Calculated properties

amorphous InGaZnO4 quenched at 270 K/ps, O atom (bonded to 3 In; 2.89 Å from the defect) at interstitial H (charge +1; as a hydroxyl; nearest metals Ga at 2.4 Å, Ga at 2.6 Å, In at 2.7 Å, In at 2.8 Å and Ga at 2.9 Å) by r²SCAN (remark: such values missed their lab check; a learned potential made the glass) -> electric quadrupole coupling constant C_Q of the O-17 nucleus 4.36 MHz, quadrupolar asymmetry 0.58